Calculated properties

PBEsol gives La₈O₄Se₃S₅ in P1 (remark: doubtful) a hole mass (harmonic mean over directions) of 0.797 m_e.
PBE gives Sc3InGaN5 in Cm (remark: doubtful: the cell and its end members may not have kept one structure) an energy of mixing from Sc3In2N5 and Sc3Ga2N5 in the C2/m structure of 11.77 meV/atom.
PW91 predicts that Pd2Pt2SiGe3 in I4mm (remark: doubtful: it includes the strain energy of another functional's geometry) has an energy of mixing from Pd4SiGe3 and Pt4SiGe3 in the I4mm structure of 3.501 meV/atom.
PBEsol gives the (11-20) surface of Si2CGe in R3m (8.4 Å film) a mean distance to the nearest neighbour of 2.018 Å, a distance between the film's outermost nuclei of 8.272 Å and a shortest distance between two atoms of 1.830 Å.